First-principles data

tetragonal Ti₃FeIr₂ in P4/mmm, (101) surface plane, 11.2 Å film
functional: r²SCAN
electron work function: 3.60 eV

triclinic NaBH₃ in P1̄, (110) surface plane, 11.2 Å film
functional: GGA-PBEsol
E_vac − E_CBM: 0.83 eV

triclinic CaSb₂F₁₂ in P1̄, atomically thin sheet, 1 layer
functional: r2SCAN+rVV10
E_vac − E_CBM: 5.07 eV

orthorhombic ZnGeN2 in Pna21, (010) surface, 12.8 Å film
functional: SevenNet-l3i5+D3(BJ) (machine-learned potential)
surface energy per unit area: 2.10 J/m²